Q: What does r2SCAN+rVV10 give for AlSiP (P3m1)?
A: The bulk modulus B is 93 GPa.

Q: What does r2SCAN give for Ge31Si (P-42m)?
A: The V/N is 22.7 Å3/atom.

Task: estimate the Boltzmann equation in r2SCAN result for stannite Cu2ZnSiTe4 (I-42m) (temperature: 300).
Answer: directionally averaged lattice thermal conductivity κL at 300 K from the r2SCAN phonon BTE 8.59 W m⁻¹ K⁻¹, lattice contribution to the thermal conductivity along the least conducting axis at 300 K, calculated by solving the BTE with the r²SCAN functional 7.32 W m⁻¹ K⁻¹, ratio of maximum to minimum directional lattice thermal conductivity at 300 K from the Boltzmann transport equation with the r2SCAN functional 1.26, r2SCAN BTE mode-averaged phonon linewidth normalized by frequency at 300 K 1.01 % and wave-like tunneling fraction of the lattice thermal conductivity at 300 K from the Boltzmann transport equation with r2SCAN 1.04 %

Q: What does r2SCAN give for Li3Pd2Be13 (P-6m2)?
A: The ΔEf is -0.14 eV per atom.